Computed values

1. Mg3 O7 Ti2 (Cmc2<sub>1</sub>): mBJ reciprocal of the direction-averaged inverse hole effective mass 1.317 m0
2. Mo3 S8 W1 (Imm2), (010) in-plane biaxial strain of +1%: optB88-vdW volume 18.8 Å³/atom
3. S1 Se1 V1, 2D slab: DFT-LDA (remark: doubtful) ΔH<sub>f</sub> -0.84 eV/atom
4. Ge1 Hf1 Si1 Zr1 (Pmm2): PET-MAD-S 1.6 (machine-learned potential) frequency of the lowest Γ-point optical mode (negative values denote imaginary frequencies) -102.1 cm⁻¹
5. ZnSiN2 (R3m): PBE+D3 effective mass of electrons 0.22 m0
6. WMoO6 (P21): WC (remark: doubtful) effective mass of electrons 0.54 m0
7. NbSn3S8 (R-3m): BLYP (remark: doubtful) density of electronic states g(E) within roughly 0.4 eV on either side of the Fermi level 0.352 states/eV per atom
8. Mg1 S5 Zn4 (R3m), under uniaxial strain of -1.2% in the [11-20] direction: CHGNet 0.3.0 (machine-learned potential) volume 20.7 Å³/atom